Simulation summary

With r2SCAN+rVV10 with HSE06 band edges, we obtain for I4/mmm Bi2O2Se(112) on Fd-3m Si(111), fit 3 a valence offset (film less substrate) of -1.18 eV and a conduction offset (film less substrate) of -1.35 eV. Calculations on a monoclinic Ba₃P₁₄ (010)/orthorhombic Ca₂SnO₄ (101) stack with r2SCAN+rVV10 with HSE06 band edges yield a valence offset (film less substrate) of 1.73 eV and a conduction offset (film less substrate) of -0.306 eV. With r2SCAN+rVV10 with HSE06 band edges, we obtain for an orthorhombic V₂MoO₈ (010)/cubic Si (110) stack a valence offset (film less substrate) of -0.939 eV and a conduction offset (film less substrate) of -0.107 eV. Calculations on a hexagonal perovskite Ba₅Ta₄O₁₅ (0001)/hexagonal MoSe₂ (0001) stack with r2SCAN+rVV10 with HSE06 band edges yield a valence offset (film less substrate) of -0.707 eV and a conduction offset (film less substrate) of 2.24 eV. With r2SCAN+rVV10 with HSE06 band edges, we obtain for a cubic SrO (100)/orthorhombic Y₃GaO₆ (110) stack a valence offset (film less substrate) of 1.14 eV and a conduction offset (film less substrate) of 0.481 eV. Calculations on a t-ZrO₂ (101)/rhombohedral YI₃ (0001) stack with r2SCAN+rVV10 with HSE06 band edges yield a valence offset (film less substrate) of -0.919 eV and a conduction offset (film less substrate) of 1.39 eV. Calculations on a rhombohedral Bi₂Te₂S (0001)/rhombohedral SnSb₂Te₄ (0001) stack with r2SCAN+rVV10 with HSE06 band edges yield a valence offset (film less substrate) of -0.570 eV and a conduction offset (film less substrate) of -0.555 eV. Calculations on a rhombohedral TiNb₃O₆ (11-20)/rhombohedral NaHF₂ (01-12) stack with r2SCAN+rVV10 with HSE06 band edges yield a valence offset (film less substrate) of 5.42 eV and a conduction offset (film less substrate) of -2.64 eV. Calculations on a tetragonal InPS₄ (100)/B1 MgO (100) stack with r2SCAN+rVV10 with HSE06 band edges yield a valence offset (film less substrate) of -0.709 eV and a conduction offset (film less substrate) of -3.94 eV. Calculations on P21/c HfO2(11-1) on P-4m2 CdZnTe2(100) [zincblende (110)] with r2SCAN+rVV10 with HSE06 band edges yield a valence offset (film less substrate) of -2.55 eV and a conduction offset (film less substrate) of 1.58 eV. With r2SCAN+rVV10 with HSE06 band edges, we obtain for I41/a SrMoO4(001) on P-3m1 CaI2(0001) a valence offset (film less substrate) of -1.08 eV and a conduction offset (film less substrate) of -0.180 eV. With r2SCAN+rVV10 with HSE06 band edges, we obtain for a cubic CrN (100)/orthorhombic PtGeSe (010) stack a valence offset (film less substrate) of -0.235 eV and a conduction offset (film less substrate) of 0.486 eV. Calculations on an anosovite-type Ta₃N₅ (001)/orthorhombic InBr (111) stack with r2SCAN+rVV10 with HSE06 band edges yield a valence offset (film less substrate) of -1.84 eV and a conduction offset (film less substrate) of -0.910 eV. Calculations on a tetragonal Cu₂S (100)/cubic Rb₃AuO (110) stack with r2SCAN+rVV10 with HSE06 band edges yield a valence offset (film less substrate) of -0.681 eV and a conduction offset (film less substrate) of -0.337 eV. With r2SCAN+rVV10 with HSE06 band edges, we obtain for a cubic TlBr (110)/cubic BaSnO₃ (110) stack, coincidence cell 2 a valence offset (film less substrate) of 1.26 eV and a conduction offset (film less substrate) of 0.529 eV. Calculations on P-4m2 AlGaAs2(112) [zincblende (110)] on I-42d CuInSe2(110), fit 2 with r2SCAN+rVV10 with HSE06 band edges yield a valence offset (film less substrate) of -0.0131 eV and a conduction offset (film less substrate) of 0.995 eV. With r2SCAN+rVV10 with HSE06 band edges, we obtain for a cubic MgSe (100)/trigonal CaMg₂Sb₂ (0001) stack a valence offset (film less substrate) of -1.85 eV and a conduction offset (film less substrate) of -0.489 eV. Calculations on F-43m ZnTe(110) on P212121 BaGeO3(001) with r2SCAN+rVV10 with HSE06 band edges yield a valence offset (film less substrate) of 2.83 eV and a conduction offset (film less substrate) of -0.644 eV. With r2SCAN+rVV10 with HSE06 band edges, we obtain for R-3c AlF3(11-20) on Fm-3m PbSe(110), fit 2 a valence offset (film less substrate) of -7.01 eV and a conduction offset (film less substrate) of 3.43 eV. Calculations on a cubic KBr (100)/tetragonal ThOTe (001) stack with r2SCAN+rVV10 with HSE06 band edges yield a valence offset (film less substrate) of -1.28 eV and a conduction offset (film less substrate) of 3.69 eV. With r2SCAN+rVV10 with HSE06 band edges, we obtain for P63mc PbI2(0001) [4H polytype] on Pa-3 FeS2(100) a valence offset (film less substrate) of -0.303 eV and a conduction offset (film less substrate) of -0.343 eV. With r2SCAN+rVV10 with HSE06 band edges, we obtain for a cubic Si (111)/rhombohedral MoS₂ (0001) stack, coincidence cell 2 a valence offset (film less substrate) of 0.314 eV and a conduction offset (film less substrate) of 0.0188 eV. Calculations on I41/amd YPO4(110) on I4/mmm Ba2ZrO4(001) with r2SCAN+rVV10 with HSE06 band edges yield a valence offset (film less substrate) of -1.46 eV and a conduction offset (film less substrate) of 1.80 eV. With r2SCAN+rVV10 with HSE06 band edges, we obtain for an orthorhombic ZnSiN₂ (100)/zircon-type CaCrO₄ (110) stack a valence offset (film less substrate) of 1.86 eV and a conduction offset (film less substrate) of 3.18 eV.